First-principles data

compound & symmetry & functional & magnetic moment per atom [μB/atom] \\
\hline
MgGa3SnP5 & P1 & r²SCAN & 0.00 \\